Simulation summary

formula, symmetry, theory, calculated energy band gap [eV]
ThN2H2, P21, HSE06 hybrid DFT, 3.7